Task: estimate the r²SCAN result for a (112) slab of InNi2Ti2 [P42/mnm] (no spin).
Answer: work function φ 4.1 eV

Task: estimate the r2SCAN+rVV10 result for a (01-15) slab of Hg2In2Te [R-3m].
Answer: work function φ 4.1 eV